Li hopping between interstitial positions in β-gallium sesquioxide (space group C2/m, no. 12) (path: the lowest for long-range travel along one line, charge +1) was studied in DFT-HSE06 (remark: not checked against measurements), where its lowest eigenvalue of the saddle-point elastic dipole tensor relative to the orientation-averaged ground state (positive for lattice expansion) equals -1.1 eV, its second-largest eigenvalue of the migration dipole tensor P_sad − ⟨Pgs⟩, ground state averaged over its orientations, positive sign for dilation equals -0.7 eV and its largest principal value of the saddle-point elastic dipole tensor relative to the orientationally averaged ground-state dipole tensor (positive for lattice expansion) equals 4.1 eV.
The reaction tBuCOOH → O2CtBu* + H* (by O-H scission, opening one of the surface's Si-O bonds; tBuCOOH = pivalic acid) on amorphous SiO2 with 4.1 OH per nm² (1.45 nm² cell, gas at 10 Pa) was studied in transition-state theory on ωB97M-V//r2SCAN+rVV10 (remark: r2SCAN+rVV10 missed its lab check on sticking probabilities; one patch of a glass that a learned potential made; the slab has a lower form; with estimated vibrations), where its common logarithm of the forward reaction rate coefficient (per second, from the adsorbed state) at 250 °C equals 1.1.
Within DFT-r2SCAN, ZrO2:Nb,N (antipolar Pbca, Nb = 3.12% of cations, N = 1.56% of anions) (stress-free, one quasi-random Zr31NbO63N cell) (remark: not checked against measurements) is found to have a shortest pseudocubic lattice parameter of 5.040 angstrom, a middle pseudocubic lattice parameter of 5.095 angstrom and a largest of the three pseudocubic cell lengths of 5.268 angstrom.
A B–vacancy defect pair (B_{Si}–V_{O}) in sinoite (disilicon dinitride oxide) (charge 0, spin 1/2, about C1 symmetry, nucleus: Si with 3 N at 1.73 to 1.74 Å, with the most spin) was studied in PBEsol on HSE06 geometries (remark: the isotropic part lacks core polarization), where its ²⁹Si isotropic hf coupling (Axx + Ayy + Azz)/3 equals -835 MHz and its ²⁹Si anisotropic hyperfine parameter b (with A∥ = a + 2b) equals -53.5 MHz.
A Si–vacancy defect pair (Si_{Ga}–V_{Ga}) in gallium mononitride (charge -1, spin 1/2, about C1 symmetry, nucleus: N with 3 Ga at 1.92 to 1.93 Å, with the most spin) was studied in DFT-HSE06, where its principal component of A(¹⁴N) with the smallest absolute value equals -1.36 MHz, its principal component of A(¹⁴N) with the second-largest magnitude equals -1.43 MHz, its principal ¹⁴N hyperfine coupling constant of largest magnitude equals 115 MHz and its core-polarization correction to the ¹⁴N Fermi-contact hyperfine coupling equals -39.5 MHz.
Within DFT-r2SCAN, InGaZnO4 (R3m) with Al on 6.25% of the Ga sites (7.7×10²⁰ cm⁻³) (crystal with Ga and Zn in separate layers, periodic array of neutral dopants, at the undoped r2SCAN lattice, no spin-orbit coupling) (remark: not checked against measurements) is found to have a calculated band gap Eg of the undoped host of 1.746 eV and a calculated Eg between filled and empty bands (doped supercell, sampled k-points) of 1.777 eV.
Within transition-state theory on rev-vdW-DF2//r2SCAN+rVV10, TaCl5 adsorbed on amorphous Si3N4 with surface densities of 4.3 NH2 and 4.3 NH per nm² (1.16 nm² cell) (remark: not checked against measurements; includes a surface proton's move; one patch of a glass that a learned potential made; the slab has a lower form) is found to have an activation energy for molecular desorption from the Arrhenius equation at 250 °C of 1.70 eV, a log10 of the rate constant for non-dissociative desorption in s⁻¹ at 150 °C of -1.9, a log10 of the rate constant for non-dissociative desorption in s⁻¹ at 250 °C of 2.0, a log10 of the rate constant for non-dissociative desorption in s⁻¹ at 350 °C of 4.6 and a log10 of the rate constant for non-dissociative desorption in s⁻¹ at 450 °C of 6.5.
Within ωB97X-D3(BJ), gaseous RuCp(allyl)(CO)⁺ (doublet, cation of: (allyl)(carbonyl)(cyclopentadienyl)ruthenium) is found to have a Hirshfeld spin population on the allyl ligand of 0.09 and a Hirshfeld fragment spin population ρ_spin of the carbonyl ligand of 0.08.
Within RPBE ΔSCF on r2SCAN+rVV10 geometries, an N atom (in C6H18HfN3; bonded to 2 C and Hf, and to W of the surface; one of 2 alike) of the adsorbed product of the step Hf(NMe2)4 → Hf(NMe2)3* + NMe2* on bare W(110) (coverage 0.88 per nm²) (remark: not checked against measurements; the product may have lower forms) is found to have a ΔBE(N 1s) vs. N bonded to 2 C and Hf in Hf(NMe2)4(g) after adding Φ of the adsorbate-free surface of 0.48 eV.
The band of the antisymmetric deformation of SiH3 bonded to Si (2 modes per cell) at the reacting site after the step Si2H6(g) → Si2H5* + H* (at neighbouring atoms of two dimers in one row (bare Si and bare Ge)) on clean Si(001)-2×1 (2.4 nm² cell) was studied in r2SCAN+rVV10 (remark: not checked against measurements; this method's intensities are noisy on Si and Ge, and weak ones by twofold or more; the product may have lower forms), where its absolute IR intensity A per cell (E-field perpendicular to the surface) equals 57 km/mol.
CdPtCa (space group Pnma, no. 62) (r2SCAN structure, axes b < a < c) was studied in r2SCAN with spin–orbit coupling + Boltzmann transport with a constant mean free path (remark: the same calculation in r2SCAN missed its lab check), where its 295 K ordinary Hall coeff. (low field, B along a, − for electrons, + for holes) equals 0.065 ×10⁻¹⁰ m³/C, its ordinary Hall coefficient for B ∥ b and ωcτ ≪ 1 at 295 K (RH < 0 for electrons) equals -3.40 ×10⁻¹⁰ m³/C, its ordinary part of the weak-field Hall coefficient at 295 K for H//c (RH < 0 if electron-like) equals -0.017 ×10⁻¹⁰ m³/C and its orientation-averaged normal Hall coefficient at 295 K (low field, negative for n-type conduction) equals -1.12 ×10⁻¹⁰ m³/C.
Within BEEF-vdW on rescaled rev-vdW-DF2 geometries, O at a subsurface interstitial site of Si-terminated tetragonal MoSi2(112) (1.2 O atoms/nm², most stable site up to 2.15 Å deep) (remark: the same calculation in rev-vdW-DF2 missed its lab check on pure metals) is found to have an E_abs(O) relative to gas-phase H2O minus H2 (negative = energetically favorable) of 1.83 eV and an energy relative to adsorbed O of 2.67 eV.
gaseous GaMe(NMe3) (name: methyl(trimethylamine)gallium) was studied in binary-encounter-Bethe (BEB) theory on Hartree-Fock orbitals with an ωB97M-V threshold (remark: not checked against measurements), where its ⟨σ_ion v⟩ for Maxwellian electrons at kT_e = 2 eV equals 1.3e-15 m³/s, its ⟨σ_ion v⟩ for Maxwellian electrons at kT_e = 3 eV equals 6.5e-15 m³/s, its ⟨σ_ion v⟩ for Maxwellian electrons at kT_e = 5 eV equals 3e-14 m³/s and its ⟨σ_ion v⟩ for Maxwellian electrons at kT_e = 10 eV equals 1.3e-13 m³/s.
Within transition-state theory on r2SCAN+rVV10 (no better than guessing on published processes), the initial uptake of tricarbonyl(trimethylenemethane)ruthenium with no inhibitor on natively oxidised molybdenum (modelled by amorphous MoO3 with 4.1 OH per square nanometre) against amorphous SiO2 with 4.1 OH per square nanometre (precursor at 10 Pa) (remark: this method missed its lab check on sticking probabilities; first steps on ideal surfaces, not a film's selectivity; one patch of a glass that a learned potential made; the reference surface relaxed to a lower form; the slab has a lower form; this approach missed its lab check on selectivity; uptake on oxidised Mo may be too low) is found to have a log₁₀ of the uptake selectivity ratio, oxidized Mo over SiO2, at 150 °C of 2.5.
Within HSE06 on r2SCAN geometries, an O atom (of a hydroxyl; neighbours Zn at 1.99 Å (which has 5 O), Zn at 2.01 Å (4 O); H at 0.969 Å; 0.97 Å from the defect) at interstitial H (charge -1; as a hydroxyl; nearest metals Zn at 2.4 Å, Zn at 2.5 Å, Zn at 2.8 Å, In at 2.9 Å and Ga at 2.9 Å) in amorphous oxide with a metal composition of In:Ga:Zn = 1:3:2 (remark: such values missed their lab check; a learned potential made the glass; metals trap two of the electrons, and in HSE06 such forms are almost never as stable as charge +1) is found to have a ¹⁷O C_Q of -6.48 MHz and an asymmetry ηQ of the quadrupole coupling tensor of 0.32.
gaseous B2Br4 (name: diboron tetrabromide) was studied in binary-encounter-Bethe (BEB) theory on Hartree-Fock orbitals with an ωB97M-V threshold (remark: not checked against measurements), where its ⟨σ_ion v⟩ for Maxwellian electrons at kT_e = 2 eV equals 4.3e-16 m³/s, its ⟨σ_ion v⟩ for Maxwellian electrons at kT_e = 3 eV equals 3.9e-15 m³/s, its ⟨σ_ion v⟩ for Maxwellian electrons at kT_e = 5 eV equals 2.7e-14 m³/s and its ⟨σ_ion v⟩ for Maxwellian electrons at kT_e = 10 eV equals 1.4e-13 m³/s.
Ni4HfAs2 (space group P42/mnm, no. 136) (r2SCAN structure) was studied in LAK, where its Fermi velocity averaged over the Fermi surface equals 2.90 ×10⁵ m/s.
Within harmonic transition-state theory on optB88-vdW//rev-vdW-DF2, the dissociation of adsorbed AlHF2 into adsorbed AlHF and F on the Al/Ni-terminated NiAl(110) surface (remark: the same calculation in rev-vdW-DF2 missed its lab check on barriers) is found to have a log10(kf/s⁻¹) at 200 °C of 4.0, a log10(kf/s⁻¹) at 300 °C of 5.7, a log10(kf/s⁻¹) at 400 °C of 6.9, a lg(k_rev/s⁻¹) at 300 °C, site-normalised, unit coverages of 12.1 and a log10 γ at 300 °C, γ = reaction probability per gas-surface collision of 0.0.
gaseous TiCp2Me⁻ (triplet, anion of: bis(cyclopentadienyl)(methyl)titanium) was studied in ωB97X-D3(BJ), where its Hirshfeld atomic charge of Ti equals 0.17 e, its least positive Hirshfeld charge on one cyclopentadienyl ligand equals -0.39 e, its most positive Hirshfeld charge on one cyclopentadienyl ligand equals -0.38 e, its Hirshfeld partial charge on the methyl (Me) ligand equals -0.40 e, its Hirshfeld atomic spin population of titanium equals 1.56 and its lowest Hirshfeld spin population on one cyclopentadienyl ligand equals 0.20.
hcp strontium (space group P63/mmc, no. 194) (r2SCAN structure) was studied in HSE06 + Boltzmann transport with a constant mean free path (remark: the same calculation in r2SCAN missed its lab check), where its 295 K ordinary Hall coeff. (low field, B along a, − for electrons, + for holes) equals 7.23 ×10⁻¹⁰ m³/C, its ordinary part of the weak-field Hall coefficient at 295 K for H//c (RH < 0 if electron-like) equals 21.0 ×10⁻¹⁰ m³/C and its orientation-averaged normal Hall coefficient at 295 K (low field, negative for n-type conduction) equals 11.8 ×10⁻¹⁰ m³/C.
A Zn atom (bonded to 4 O at 1.95 to 2.08 Å) in amorphous oxide with a metal composition of In:Ga:Zn = 1:1:4 (defect-free, quenched sample 4) was studied in r2SCAN with semicore states (remark: such values missed their lab check; a learned potential made the glass), where its ⁶⁷Zn quadrupole coupling constant (C_Q) equals 17.8 MHz.
Within ωB97X-D3(BJ), gaseous Zn(CF3) (name: (trifluoromethyl)zinc) is found to have a Hirshfeld atomic charge of Zn of 0.30 e, a Hirshfeld charge of the trifluoromethyl group of -0.30 e, a Hirshfeld atomic spin population of zinc of 0.76 and a Hirshfeld α − β electron population of the CF₃ ligand of 0.24.
solid Ru(C6H8)(C6H6) (C6H8 has SMILES C1=CCCC=C1) (molecular crystal, space group P212121, 4 formula units per primitive cell) was studied in r2SCAN-D4//rev-vdW-DF2 (remark: the same calculation in rev-vdW-DF2 missed its lab check on differences between like compounds; melting and decomposition are ignored; this method overstates metal-organics' vapor pressures, on average over tenfold; a very soft mode may overstate the entropy and pressure), where its log10 VP (Pa, 25 °C) equals 0.8, its log10 VP (Pa, 50 °C) equals 1.9, its log10 VP (Pa, 100 °C) equals 3.8, its log10 VP (Pa, 150 °C) equals 5.2 and its T_sub(P_vap = 1 Torr) equals 328 K.
the reaction cyclo[CCCHCHCH]* → CCHCHCHC* on Sc/Si-terminated ScSi(010) (axes c < a < b) was studied in optB88-vdW//rev-vdW-DF2 (remark: the same calculation in rev-vdW-DF2 missed its lab check), where its activation energy from the adsorbed reactant equals 0.96 eV.
Al(N(CH3)2)2I adsorbed on Al-terminated θ-CuAl2(001) was studied in r2SCAN+rVV10//rev-vdW-DF2 (remark: the same calculation in rev-vdW-DF2 missed its lab check), where its E_ads (negative if bound) equals -3.10 eV and its ΔEf (vs. Al(s), CH4(g), NH3(g), HI(g), H2(g)) equals -0.35 eV.
An O atom (bonded to 2 Ga and 1 Zn at 1.81 to 1.97 Å) in a-GaZnO (Ga:Zn = 5:1) (defect-free, quenched sample 2) was studied in LAK on r2SCAN geometries (remark: such values missed their lab check; a learned potential made the glass), where its ¹⁷O C_Q equals 4.74 MHz.
Within rev-vdW-DF2 on r2SCAN+rVV10 geometries, the reaction Hf-O + NH3 → Hf-NH2 + H-O of one molecule with one Hf-O bond in HfO2 glass (at one 3.55 Å bond picked for a low transition state, with the attacked Hf bonded to 6 O, and the leaving O to 3 Hf at angles of 85°, 95° and 126° to the bond) (remark: the same calculation in r2SCAN+rVV10 missed its lab check on reaction energies; a learned potential made the glass; other bonds change too; the search is unsure in glasses with a metal; the attacked bond doesn't fully break; counted from a lower form of the glass) is found to have a reaction energy ΔE referenced to the isolated molecule and the bare glass, negative if favorable of 0.48 eV.
gas-phase abstraction from Al(CH3)2Cl by atomic chlorine to form Al(CH2)(CH3)Cl and HCl was studied in transition-state theory with Eckart tunneling on ωB97M-V//ωB97X-D3(BJ) (remark: in ωB97M-V at 300 °C it's limited by collisions, so only an upper bound; overstated, as the saddle lies below the reactants; the pair may be trapped as a complex), where its decadic logarithm of the reaction rate constant in cm³ per molecule per second at 100 °C in the high-pressure limit equals -9.4, its decadic logarithm of the reaction rate constant in cm³ per molecule per second at 200 °C in the high-pressure limit equals -9.4, its decadic logarithm of the reaction rate constant in cm³ per molecule per second at 300 °C in the high-pressure limit equals -9.6 and its decadic logarithm of the reaction rate constant in cm³ per molecule per second at 400 °C in the high-pressure limit equals -9.7.
Si solute at the (10-11)[1-210] symmetrical tilt grain boundary in hcp Ru (substituting on the most compressed Ru site, one solute atom per 0.66 nm²) was studied in DFT-r2SCAN (remark: this method missed its lab check), where its energy of the segregated solute minus that of the solute on a substitutional site in bulk Ru equals -0.84 eV.
Within PBE0-D3(BJ)//ωB97X-D3(BJ), the gas-phase dissociation CoF(CO)2 → CoF(CO) + CO (remark: not checked against measurements) is found to have a BDE at 0 K of 0.92 eV.
An O atom (bonded to 2 In and 1 Ga; 2.91 Å from the defect) at an O vacancy holding one H (charge +1; as H on metal; the missing O was bonded to 1 In and 2 Ga; nearest metals Zn at 2.0 Å, In at 2.3 Å, Ga at 2.7 Å, Ga at 3.1 Å and Ga at 3.4 Å) in amorphous In-Ga-Zn oxide (In:Ga:Zn = 1:4:1) was studied in HSE06 on r2SCAN geometries (remark: such values missed their lab check; a learned potential made the glass; includes a lasting rearrangement of the glass), where its ¹⁷O C_Q equals 5.35 MHz.
Within DFT-r2SCAN, an In atom (bonded to 5 O at 2.03 to 2.41 Å) in a-InGaO (In:Ga = 1:1) (defect-free, quenched sample 3) (remark: such values missed their lab check, which had only other elements; a learned potential made the glass) is found to have a nuclear quadrupole interaction constant C_Q(¹¹⁵In) of -311 MHz and an asymmetry ηQ of the quadrupole coupling tensor of 0.57.